According to r²SCAN, Ge-doped Σ3 (112)[1-10] symmetric tilt grain boundary in bcc Mo (substitutional at a Mo site 1.4 Å from the GB plane, one solute per 0.73 nm²) (remark: this method missed its lab check) has a segregation energy from substitutional solution in bulk molybdenum (negative when the solute is bound) of -0.26 eV.